First-principles data

Crystal & Space group & Theory & Result \\
\hline
Cs$_{2}$InF$_{5}$ & P4/mmm & SevenNet-0 (machine-learned potential) & elastic constant C44 6.45 GPa; Poisson's ratio (Hill average) 0.276; longitudinal speed of sound in a polycrystal 2.688 km/s; transverse speed of sound in a polycrystal 1.496 km/s; elastic Debye temperature 169.4 K \\
Hf2Co & I4/mcm & SevenNet-0 (machine-learned potential) & elastic constant C44 4.77 GPa; Poisson's ratio (Hill average) 0.457 \\